First-principles data

* CsNaF2 (Pnma, No. 62): DD-RSH-CAM with spin-orbit coupling calculated band gap E_g 11.61 eV